{"formula": "Al2Si2S5O", "sg": "Cm", "xc": "Hartree-Fock", "bulk modulus [GPa]": 91}